First-principles data

LaPtAuSn2 (space group P21/m)
functional: r²SCAN
V/N: 23.4 Å^3/atom